First-principles data

rVV10 gives YTaS4 (#10) an arithmetic mean of the Voigt and Reuss shear moduli of 24.23 GPa, a Young's modulus (Voigt–Reuss–Hill average) of 59.87 GPa and a Poisson's ratio (Hill) of 0.235.
HSE06 hybrid DFT gives LiVBr4 (#10) (spins parallel) a maximum spin magnetic moment on a single atom of 1.869 μ_B.
DFT (PBEsol) predicts that LaPt2Zn2 (#139) has a volume per atom of 18.9 Å^3/atom.
vdW-DF-C09 predicts that Rb2Ge2Se5 (#14) has an electron band mass of 0.37 mₑ.
EAM (force field) gives CoPd2 (#62) (remark: without LO-TO splitting) an ω_max(Γ) of 238 cm-1.
r2SCANh gives Cs4BeAsP (#160) a theoretical band gap of 1.69 eV.
r2SCAN meta-GGA gives In3Al2Sb2As3 (#44) (+1% biaxial strain in the (010) plane) an E_strain of 1.997 meV per atom and a direction-averaged in-plane stress σ_ip (positive for tension) of 1.125 GPa.
DFT (PBEsol) predicts that Mg4La2NdPd4 (#71) has a magnetic moment of 0.34 μB/atom.